{"compound": "BaAu3Ga", "space_group": "I4mm", "method": "GGA-PBEsol", "cell volume per atom [Å^3/atom]": 23}
{"compound": "LaIrSbO6", "space_group": "P312", "system": "-1.5% equibiaxial strain in (0001)", "method": "vdW-DF2", "electronic DOS in a window of about ±0.2 eV centered on the Fermi energy [states/eV per atom]": 0.561, "spin polarization near E_F [%]": -82.00, "largest local magnetic moment (spin contribution) [μB]": 0.590}
{"compound": "tantalum digermanide (TaGe2)", "space_group": "P4/nmm", "method": "r²SCAN", "transverse acoustic velocity v_T in polycrystalline form [km/s]": 3.184, "Debye temperature from elastic constants [K]": 408.7}
{"compound": "cadmium metasilicate (CdSiO3)", "space_group": "Pnma", "method": "GGA-PBEsol", "ΔH_f [eV/atom]": -2.0, "experiment": "CdSiO3 (monoclinic, P21/c): formation enthalpy -1189 kJ/mol (298 K)"}
{"compound": "Sc5Sb", "space_group": "Cmmm", "method": "MACE-MPA-0 (machine-learned potential)", "G_VRH [GPa]": 29.81, "Hill-averaged Young's modulus [GPa]": 76.28, "Poisson's ratio (Hill)": 0.279, "polycrystalline longitudinal elastic wave velocity v_l [km/s]": 4.872, "transverse acoustic velocity v_T in polycrystalline form [km/s]": 2.696, "Debye temperature from elastic constants [K]": 312.7}
{"compound": "Hf3Br2Cl4", "space_group": "P3m1", "system": "-2.25% equibiaxial strain in (0001)", "method": "HSE06+D3", "theoretical lowest direct band-gap energy E_dir [eV]": 2.064, "hole eff. mass (directional harmonic avg.) [m_e]": 0.516, "average in-plane normal stress (+ tensile, − compressive) [GPa]": -4.410}
{"compound": "C4H5ClN2O4", "space_group": "P2_1/c", "system": "under 6 GPa", "method": "revPBE0", "theoretical lowest direct band-gap energy E_dir [eV]": 5.641}
{"compound": "In4BiS3", "space_group": "I4/mmm", "method": "BEEF-vdW", "electronic DOS in a window of about ±0.2 eV centered on the Fermi energy [states/eV per atom]": 0.373}
{"compound": "rosiaite (lead metaantimonate)", "method": "r²SCAN", "theoretical lowest direct band-gap energy E_dir [eV]": 2.925}
{"compound": "SrSnSb2O8", "space_group": "C2/m", "method": "vdW-DF", "electron effective mass [m_e]": 0.39}
{"compound": "RbAlI4O12", "space_group": "C2", "method": "r²SCAN", "remark": "doubtful", "electron effective mass [m_e]": 2.71}
{"compound": "BaCrSe3", "space_group": "Pm-3m", "method": "HSE", "remark": "not the ground state", "theoretical E_gap [eV]": 0.0}